DFT results

| Compound | Space group | Functional | Orbital moments (spins along c, Mn) [μB] | Orbital moments (spins along [1 −1 0], Mn) [μB] |
|---|---|---|---|---|
| tetragonal IrMnSrP2 | I-4m2 | r2SCAN + SOC | -0.011 | 0.051 |